When RbRhUS3 [Cmcm] is calculated with r2SCAN, the largest local spin moment inside an integration sphere is 1.44 μ_B, the average spin splitting in the highest 1 eV of occupied states is 0.010 eV, the avg. spin splitting (CBM to CBM + 1 eV) is 0.006 eV and the energy by which the best altermagnetic configuration is favored over the best non-altermagnetic one is -0.2 meV per magnetic atom.
We ran r2SCAN on double perovskite Ba2ScNbO6 [Fm-3m] and found that its effective mass of electrons is 0.74 m₀.
When monoclinic Ba3SrPa2O9 [C2] is calculated with r2SCAN, the linear pressure coefficient of Eg is 10.0 meV/GPa, the calculated band-gap deformation potential dE_g/d ln V is -1.01 eV, the calculated slope of the minimum direct gap vs. ln(V/V0) is -1.04 eV and the hydrostatic bulk modulus is 102 GPa.
When Sc3Ag2Ga [P4/mmm] is calculated with r2SCAN, the elastic modulus c11 is 115 GPa, the elastic modulus c12 is 72.2 GPa, the elastic modulus c13 is 75.1 GPa, the elastic modulus c33 is 119 GPa, the elastic modulus c44 is 58.1 GPa and the elastic modulus c66 is 54.3 GPa.
We ran r2SCAN on cubic Au7Ge [Fm-3m] and found that its bulk elastic modulus is 139 GPa.
We ran r2SCAN on tetragonal SnGeMoO6 [P42nm] and found that its Sn-site Vzz is 5.78 ×10²¹ V/m², its Sn quadrupolar asymmetry parameter ηQ is 0.18, its Ge-site Vzz is 2.44 ×10²¹ V/m², its Ge quadrupolar asymmetry parameter ηQ is 0.43, its magnitude of CQ(Ge) is 11.6 MHz and its position of the highest-frequency peak in the germanium NQR spectrum is 1.90 MHz.
When Nb2MoCo [P4/mmm] is calculated with r2SCAN, the shortest Nb–Co bond length is 2.72 Å and the shortest Nb–Mo bond length is 2.75 Å.
We ran r²SCAN+rVV10 on triclinic C24H30Ho2O18P6 [P-1] and found that its formation energy from the elements is -0.94 eV per atom.
We ran r2SCAN on ZrV4Mn5 [P4/mmm] and found that its Fermi-level density of states is 0.65 per eV per atom.
When monoclinic In7Ga2Bi2 [C2/m] is calculated with r2SCAN, the unscreened intraband plasma energy is 6.37 eV, the smallest eigenvalue of the unscreened plasma frequency tensor is 5.65 eV, the energy of the lowest-lying plasmon is 11.51 eV, the negative of the ratio of the real to the imaginary part of the permittivity at 633 nm is 1.4, the αs (opaque sample) is 15 % and the visible light transmittance of a 10 nm film is 12 %.
When orthorhombic Ni6PdPt5 [Immm] is calculated with r2SCAN, the average Bader volume of Ni is 10.0 Å^3, the average Bader volume of Pd is 14.5 Å^3 and the average Bader volume of Pt is 16.5 Å^3.
When orthorhombic Cu6Au5Si [Immm] is calculated with r2SCAN, the volume-normalised absorption cross-section of a small spherical particle in water over 400–700 nm is 25 μm²/μm³ and the volume-normalised absorption cross-section of a small spherical particle in water over 700–1350 nm is 2.4 μm²/μm³.
When monoclinic IrAsP [P21] is calculated with r2SCAN, the elastic modulus c46 is -29.9 GPa.
We ran HSE06 on triclinic C12H13N3O4S [P-1] and found that its calculated minimum direct band gap is 2.15 eV and its calculated band gap in the presence of spin-orbit coupling is 2.06 eV.
When cubic perovskite SrFeO3 [Pm-3m] is calculated with r²SCAN+U, the plasma energy is 3.49 eV, the Fermi velocity vF (rms) is 7.13 ×10⁵ m/s, the ρλ is 29.6 ×10⁻¹⁶ Ω m² and the transport spin polarization is 100 %.
When tetragonal Rb2In3 [I4/mmm] is calculated with r²SCAN + SOC, the magnitude of the valence-band spin splitting is 0.00 meV, the k-linear spin-splitting coefficient of the valence band is 0.00 eV Å, the conduction-band spin splitting is 0.00 meV and the k-linear conduction-band spin-splitting coefficient is 0.00 eV Å.